Calculated properties

Ba3Gd4O9 (barium gadolinium oxide) in #155 | r2SCAN shifted to the HSE06 gap | refractive index extrapolated to infinite wavelength 1.96 | ion-clamped dielectric constant 3.85 | n(589 nm) 2.00 | long-wavelength refractive-index anisotropy 0.012 | birefringence Δn at 589 nm 0.015 | ν_d 35
Sr2EuNbO6 in P21/c | DFT-r2SCAN | electron occupation of the 5d subshell per europium atom 1.3 | europium 5d band centre (filled states only, valence band top at zero) -2.90 eV | electron occupation of the 4f subshell per europium atom 6.2 | europium 4f band centre (filled states only, valence band top at zero) -0.91 eV | electron occupation of the 4d subshell per niobium atom 2.5 | niobium 4d band centre (filled states only, valence band top at zero) -3.86 eV
MnAlSi (manganese aluminum silicide) in #129 | DFT-r2SCAN | saturation magnetisation μ_0M_s 0.60 T | spin polarization of the density of states at the Fermi level 25 %
ordered ZrSe1.5S0.5 in #31 | r2SCAN+rVV10 | bulk/shear modulus ratio 1.66 | longitudinal wave speed c_L 3.51 km/s | S-wave velocity V_S 2.03 km/s | average sound velocity 2.25 km/s | Debye temperature T_D 228 K | minimum lattice thermal conductivity κ_min 0.49 W/(m·K)